First-principles data

1. atomic F on a single PtS₂ sheet (1T polytype, isolated adatom): r2SCAN+rVV10 d_min(adatom–S) at the lowest-energy adsorption site 1.70 Å, vertical adatom height in the most favourable adsorption site, referenced to the clean surface's outermost atom 1.45 Å, Bader charge at the most stable site -0.60 e, absolute Hirshfeld spin moment of the adatom at its most stable site 0.11 μB
2. atomic Al on a single HfS₂ sheet (1T polytype, isolated adatom): r2SCAN+rVV10 (remark: may depend on the cell and k-mesh) d_min(adatom–S) at the lowest-energy adsorption site 2.60 Å, vertical adatom height in the most favourable adsorption site, referenced to the clean surface's outermost atom 1.61 Å, Bader charge at the most stable site 1.03 e, absolute Hirshfeld spin moment of the adatom at its most stable site 0.00 μB
3. single P adatom on 1L-WS₂: r2SCAN+rVV10 nearest-neighbor S distance at the saddle point of the minimum-barrier hop 3.49 Å, perpendicular height at the transition state for the most favourable hop, referenced to the clean surface's highest atom 3.08 Å, Bader charge in the transition state (TS) of the easiest hop 0.01 e, absolute Hirshfeld spin moment of the adatom at the saddle point of the easiest hop 2.83 μB
4. single Ir adatom on 1L-MoS₂: r2SCAN+rVV10 nearest-neighbor S distance at the saddle point of the minimum-barrier hop 2.23 Å, perpendicular height at the transition state for the most favourable hop, referenced to the clean surface's highest atom 1.40 Å, Bader charge in the transition state (TS) of the easiest hop 0.23 e, absolute Hirshfeld spin moment of the adatom at the saddle point of the easiest hop 0.64 μB